Calculated properties

## TaNbC2 [P4/mmm], Hf substituting for Nb, 1 in 8
PBEsol results
density of states N(E) averaged over approximately EF ± 0.4 eV: 0.336 states/eV per atom

## bcc Fe [Im-3m, no. 229], Mn on a lattice site, sublattice concentration 1/32
LAK results
density of states N(E) averaged over approximately EF ± 0.4 eV: 0.592 states/eV per atom
near-EF spin polarization: -58.89 %
total magnetic moment per cell: 83.78 Bohr magnetons
max. atomic spin moment ms: 3.133 Bohr magnetons

## NbO3Ta [Cm, no. 8]
LDA results
density of states N(E) averaged over approximately EF ± 0.4 eV: 0.231 states/eV per atom

## BaIr2P2 [I4/mmm, no. 139], S-on-P substitution, sublattice concentration 1/10
AM05 results
density of states N(E) averaged over approximately EF ± 0.4 eV: 0.461 states/eV per atom

## GaAl2 [P-3m1], Ge substituting for Ga, 1 in 9
rSCAN results
remark: doubtful
density of states N(E) averaged over approximately EF ± 0.4 eV: 0.282 states/eV per atom

## VN [P63/mmc]
r2SCAN results
density of states N(E) averaged over approximately EF ± 0.4 eV: 0.502 states/eV per atom

## Mo2O9W [Cmmm, no. 65]
PBEsol results
remark: doubtful
density of states N(E) averaged over approximately EF ± 0.4 eV: 0.090 states/eV per atom

## CHfN3Ti3 [R3m, no. 160], Bi-on-Hf substitution, sublattice concentration 1/4
PBE results
density of states N(E) averaged over approximately EF ± 0.4 eV: 0.359 states/eV per atom

## Fe5Co2Pt2Ni [P4/mmm], Ag substituting for Fe (next to 4 Fe, 4 Ni and 4 Pt), 20% Ag
PBEsol results
density of states N(E) averaged over approximately EF ± 0.4 eV: 0.809 states/eV per atom
near-EF spin polarization: -45.84 %
total magnetic moment per cell: 15.48 Bohr magnetons
max. atomic spin moment ms: 2.786 Bohr magnetons

## MoTe4Zr [P2_1/m, no. 11], Ta-on-Zr substitution, Ta doping level: 12.5%
rVV10 results
density of states N(E) averaged over approximately EF ± 0.4 eV: 0.461 states/eV per atom

## AgAl3La [I4mm, no. 107], Sn-on-Al substitution (5-fold site), sublattice concentration 1/27
r²SCAN+D3(BJ) results
density of states N(E) averaged over approximately EF ± 0.4 eV: 0.271 states/eV per atom

## Au2In3Sn [R3m]
RPBE results
density of states N(E) averaged over approximately EF ± 0.4 eV: 0.361 states/eV per atom

## GeSiW [I4mm, no. 107], -1% biaxial strain in the (001) plane
r2SCAN results
density of states N(E) averaged over approximately EF ± 0.4 eV: 0.175 states/eV per atom

## MoS2Se2Ta [P-6m2, no. 187], neutral vacancy on the Se sublattice, 24-atom supercell
rev-vdW-DF2 results
density of states N(E) averaged over approximately EF ± 0.4 eV: 0.474 states/eV per atom

## C3MoSi2 [P3m1, no. 156], neutral C antisite on the Mo site (site 1 of 2), 48-atom supercell
r2SCAN results
density of states N(E) averaged over approximately EF ± 0.4 eV: 0.241 states/eV per atom

## TiWSi4 [F222]
rev-vdW-DF2 results
density of states N(E) averaged over approximately EF ± 0.4 eV: 0.345 states/eV per atom